Within vdW-DF, H2S2Sr (P-3m1) is found to have a shear modulus (Hill average) of 7.35 GPa, a Young's modulus (Hill average) of 19.19 GPa, an elastic constant C11 of 36.12 GPa, an elastic constant C12 of 20.78 GPa and an elastic constant C13 of 9.54 GPa.
FeNi3 (I4/mmm) (on the lattice of Ni3Sn) was studied in PET-OMat-S (machine-learned potential), where its shear modulus (Hill average) equals 53.67 GPa, its Young's modulus (Hill average) equals 134.2 GPa, its elastic constant C11 equals 137.9 GPa, its elastic constant C12 equals 43.26 GPa, its elastic constant C13 equals 77.55 GPa and its elastic constant C33 equals 142.4 GPa.
Within SevenNet-l3i5 (machine-learned potential), Ni2AgAl5 (P2) is found to have a shear modulus (Hill average) of 30.53 GPa, a Young's modulus (Hill average) of 84.58 GPa, a Poisson's ratio (Hill average) of 0.385, a longitudinal speed of sound in a polycrystal of 5.570 km/s, a transverse speed of sound in a polycrystal of 2.409 km/s and an elastic Debye temperature of 334.5 K.
LiS2Sm (Fd-3m) was studied in MACE-MPA-0 (machine-learned potential), where its shear modulus (Hill average) equals 19.79 GPa, its Young's modulus (Hill average) equals 51.35 GPa, its highest zone-centre vibration of the computed cell equals 273.2 cm⁻¹, its energy relative to the R-3m order equals 9.269 meV/atom, its Poisson's ratio (Hill average) equals 0.297 and its longitudinal speed of sound in a polycrystal equals 4.038 km/s.